At the LAK on r2SCAN geometries level, an In atom (neighbours O at 2.02, 2.11, 2.19 and 2.22 Å; H at 1.86 Å; nearest metal Zn at 2.85 Å; 1.86 Å from the defect) at an O vacancy holding one H (charge 0; as H on metal; the missing O was bonded to 1 In, 1 Ga and 1 Zn; nearest metals Ga at 2.1 Å, Zn at 2.2 Å, In at 2.2 Å, Zn at 3.3 Å and Zn at 3.5 Å) in non-crystalline In–Ga–Zn oxide with [In]:[Ga]:[Zn] = 1:3:6 (remark: not checked against measurements; a learned potential made the glass; it may ionize in a larger cell; the isotropic part lacks core polarization; this form is never the stable one in HSE06) shows a ¹¹⁵In Fermi contact hyperfine coupling of 183 MHz, a ¹¹⁵In HFCC (smallest-magnitude principal component) of 173 MHz, a ¹¹⁵In hyperfine interaction along the principal axis of second-strongest coupling of 174 MHz and a largest-magnitude eigenvalue of the In-115 hyperfine matrix of 200 MHz.
At the LAK on r2SCAN geometries level, an In atom (neighbours O at 2.11, 2.14, 2.23, 2.24, 2.28 and 2.35 Å; nearest metal Ga at 3.03 Å; 5.74 Å from the defect) at an O vacancy with one H 2.5 Å away (charge 0; as H on metal; the missing O was bonded to 2 In and 2 Zn; the metals nearest to the vacant site are In at 2.3 Å, Zn at 2.4 Å, Zn at 2.4 Å, In at 2.8 Å and Zn at 2.9 Å) in amorphous InGaZnO$_{4}$ (a-InGaZnO$_{4}$) (remark: not checked against measurements; a learned potential made the glass; it may ionize in a larger cell; the isotropic part lacks core polarization; this form is never the stable one in HSE06) shows a ¹¹⁵In Fermi contact hyperfine coupling of 199 MHz, a ¹¹⁵In HFCC (smallest-magnitude principal component) of 195 MHz, a ¹¹⁵In hyperfine interaction along the principal axis of second-strongest coupling of 195 MHz and a largest-magnitude eigenvalue of the In-115 hyperfine matrix of 208 MHz.
According to HSE06 on r2SCAN geometries, an In atom (neighbours O at 2.12, 2.15, 2.17, 2.21 and 2.38 Å; H at 2.08 Å; nearest metal Ga at 2.92 Å; 2.08 Å from the defect) at an O vacancy with one H 3.3 Å away (charge 0; as H on metal; the missing O was bonded to 2 In, 1 Ga and 1 Zn; the metals nearest to the vacant site are In at 1.9 Å, In at 2.0 Å, In at 2.6 Å, In at 2.8 Å and Ga at 3.4 Å) in amorphous In-Ga-Zn oxide (In:Ga:Zn = 2:3:1) (remark: not checked against measurements; a learned potential made the glass; this method's Ga and In couplings were 30 to 70% too small in two measured radicals; the isotropic part lacks core polarization; this form is never the stable one in HSE06) has a ¹¹⁵In Fermi contact hyperfine coupling of 37.7 MHz, a ¹¹⁵In HFCC (smallest-magnitude principal component) of 36.7 MHz, a ¹¹⁵In hyperfine interaction along the principal axis of second-strongest coupling of 36.8 MHz and a largest-magnitude eigenvalue of the In-115 hyperfine matrix of 39.6 MHz.
According to r2SCAN, an In atom (neighbours O at 2.13, 2.14, 2.17, 2.20, 2.24 and 2.62 Å; nearest metal Ga at 3.01 Å; 4.86 Å from the defect) at an O vacancy holding one H (charge 0; as H on metal; the missing O was bonded to 2 In and 2 Ga; nearest metals Ga at 1.9 Å, Ga at 2.1 Å, In at 2.2 Å, In at 2.6 Å and Ga at 3.4 Å) in amorphous ternary oxide containing indium and gallium in a mole ratio of 2 to 1 (remark: not checked against measurements; a learned potential made the glass; the structure isn't a minimum in HSE06; it may ionize in a larger cell; this method's Ga and In couplings were 30 to 70% too small in two measured radicals; the isotropic part lacks core polarization; this form is never the stable one in HSE06) has a ¹¹⁵In Fermi contact hyperfine coupling of 183 MHz, a ¹¹⁵In HFCC (smallest-magnitude principal component) of 180 MHz, a ¹¹⁵In hyperfine interaction along the principal axis of second-strongest coupling of 180 MHz and a largest-magnitude eigenvalue of the In-115 hyperfine matrix of 188 MHz.
At the HSE06 on r2SCAN geometries level, an In atom (neighbours O at 2.09, 2.11, 2.15 and 2.21 Å; nearest metal In at 3.15 Å; 2.01 Å from the defect) with the most spin in its sphere at an O vacancy with one H 3.0 Å away (charge 0; as H on metal; the missing O was bonded to 2 In, 1 Ga and 1 Zn; the metals nearest to the vacant site are In at 2.0 Å, In at 2.1 Å, In at 2.5 Å, Zn at 2.6 Å and Ga at 3.2 Å) in non-crystalline In–Ga–Zn oxide with [In]:[Ga]:[Zn] = 3:1:1 (remark: not checked against measurements; a learned potential made the glass; this method's Ga and In couplings were 30 to 70% too small in two measured radicals; the isotropic part lacks core polarization; this form is never the stable one in HSE06) shows a ¹¹⁵In Fermi contact hyperfine coupling of 2507 MHz, a ¹¹⁵In HFCC (smallest-magnitude principal component) of 2433 MHz, a ¹¹⁵In hyperfine interaction along the principal axis of second-strongest coupling of 2436 MHz and a largest-magnitude eigenvalue of the In-115 hyperfine matrix of 2652 MHz.
At the r2SCAN level, an In atom (neighbours O at 2.12, 2.12, 2.15 and 2.29 Å; H at 2.05 Å; nearest metal Zn at 3.21 Å; 2.05 Å from the defect) at an O vacancy with one H 2.2 Å away (charge 0; as H on metal; the missing O was bonded to 2 In and 1 Ga; the metals nearest to the vacant site are Ga at 1.7 Å, In at 2.0 Å, In at 2.4 Å, Ga at 3.4 Å and Zn at 3.5 Å) in amorphous In-Ga-Zn oxide (In:Ga:Zn = 3:1:2) (remark: not checked against measurements; a learned potential made the glass; this method's Ga and In couplings were 30 to 70% too small in two measured radicals; the isotropic part lacks core polarization; this form is never the stable one in HSE06) shows a ¹¹⁵In Fermi contact hyperfine coupling of 238 MHz, a ¹¹⁵In HFCC (smallest-magnitude principal component) of 213 MHz, a ¹¹⁵In hyperfine interaction along the principal axis of second-strongest coupling of 219 MHz and a largest-magnitude eigenvalue of the In-115 hyperfine matrix of 281 MHz.
According to r2SCAN, an In atom (neighbours O at 2.09, 2.12, 2.14 and 2.19 Å; H at 2.35 Å; nearest metal Zn at 3.11 Å; 2.16 Å from the defect) at an O vacancy holding one H (charge 0; as H on metal; the missing O was bonded to 2 In and 1 Zn; nearest metals In at 2.1 Å, In at 2.2 Å, Zn at 2.8 Å, In at 3.5 Å and Zn at 3.7 Å) in amorphous ternary oxide containing indium and zinc in a mole ratio of 2 to 1 (remark: not checked against measurements; a learned potential made the glass; it may ionize in a larger cell; this method's Ga and In couplings were 30 to 70% too small in two measured radicals; the isotropic part lacks core polarization; this form is never the stable one in HSE06) has a ¹¹⁵In Fermi contact hyperfine coupling of 171 MHz, a ¹¹⁵In HFCC (smallest-magnitude principal component) of 165 MHz, a ¹¹⁵In hyperfine interaction along the principal axis of second-strongest coupling of 166 MHz and a largest-magnitude eigenvalue of the In-115 hyperfine matrix of 181 MHz.
According to r2SCAN, an In atom (neighbours O at 2.09, 2.10 and 2.13 Å; nearest metal Ga at 3.29 Å; 1.86 Å from the defect) with the most spin in its sphere at an O vacancy holding one H (charge 0; as H on metal; the missing O was bonded to 3 In and 1 Zn; nearest metals In at 1.9 Å, In at 2.4 Å, Zn at 2.5 Å, In at 2.6 Å and Zn at 3.6 Å) in non-crystalline In–Ga–Zn oxide with [In]:[Ga]:[Zn] = 4:2:3 (remark: not checked against measurements; a learned potential made the glass; it may ionize in a larger cell; this method's Ga and In couplings were 30 to 70% too small in two measured radicals; the isotropic part lacks core polarization; this form is never the stable one in HSE06) has a ¹¹⁵In Fermi contact hyperfine coupling of 6630 MHz, a ¹¹⁵In HFCC (smallest-magnitude principal component) of 6538 MHz, a ¹¹⁵In hyperfine interaction along the principal axis of second-strongest coupling of 6539 MHz and a largest-magnitude eigenvalue of the In-115 hyperfine matrix of 6812 MHz.
According to LAK on r2SCAN geometries, an In atom (neighbours O at 2.13, 2.15, 2.15, 2.19 and 2.21 Å; nearest metal In at 3.29 Å; 5.07 Å from the defect) at an O vacancy holding one H (charge 0; as H on metal; the missing O was bonded to 1 In, 1 Ga and 1 Zn; nearest metals Ga at 2.0 Å, In at 2.1 Å, Zn at 2.5 Å, Zn at 3.3 Å and Zn at 3.7 Å) in non-crystalline In–Ga–Zn oxide with [In]:[Ga]:[Zn] = 5:1:6 (remark: not checked against measurements; a learned potential made the glass; it may ionize in a larger cell; the isotropic part lacks core polarization; this form is never the stable one in HSE06) has a ¹¹⁵In Fermi contact hyperfine coupling of 55.1 MHz, a ¹¹⁵In HFCC (smallest-magnitude principal component) of 53.6 MHz, a ¹¹⁵In hyperfine interaction along the principal axis of second-strongest coupling of 53.7 MHz and a largest-magnitude eigenvalue of the In-115 hyperfine matrix of 58.1 MHz.
According to r2SCAN, an In atom (neighbours O at 2.11, 2.11, 2.12, 2.21 and 2.24 Å; nearest metal Ga at 2.97 Å; 4.84 Å from the defect) at an O vacancy with one H 3.3 Å away (charge 0; as H on metal; the missing O was bonded to 1 In, 1 Ga and 1 Zn; the metals nearest to the vacant site are In at 1.7 Å, Zn at 2.1 Å, In at 2.2 Å, Ga at 3.4 Å and In at 3.5 Å) in non-crystalline In–Ga–Zn oxide with [In]:[Ga]:[Zn] = 2:1:2 (remark: not checked against measurements; a learned potential made the glass; this method's Ga and In couplings were 30 to 70% too small in two measured radicals; the isotropic part lacks core polarization; this form is never the stable one in HSE06) has a ¹¹⁵In Fermi contact hyperfine coupling of 52.6 MHz, a ¹¹⁵In HFCC (smallest-magnitude principal component) of 50.5 MHz, a ¹¹⁵In hyperfine interaction along the principal axis of second-strongest coupling of 50.9 MHz and a largest-magnitude eigenvalue of the In-115 hyperfine matrix of 56.6 MHz.
According to HSE06 on r2SCAN geometries, an In atom (neighbours O at 2.11, 2.17, 2.17, 2.18 and 2.21 Å; nearest metal Ga at 3.11 Å; 2.64 Å from the defect) at an O vacancy with one H 3.4 Å away (charge 0; as H on metal; the missing O was bonded to 3 In and 1 Zn; the metals nearest to the vacant site are Ga at 1.7 Å, In at 1.8 Å, In at 2.3 Å, Zn at 2.9 Å and In at 3.6 Å) in amorphous In-Ga-Zn oxide (In:Ga:Zn = 2:1:1) (remark: not checked against measurements; a learned potential made the glass; this method's Ga and In couplings were 30 to 70% too small in two measured radicals; the isotropic part lacks core polarization; this form is never the stable one in HSE06) has a ¹¹⁵In Fermi contact hyperfine coupling of 125 MHz, a ¹¹⁵In HFCC (smallest-magnitude principal component) of 121 MHz, a ¹¹⁵In hyperfine interaction along the principal axis of second-strongest coupling of 121 MHz and a largest-magnitude eigenvalue of the In-115 hyperfine matrix of 133 MHz.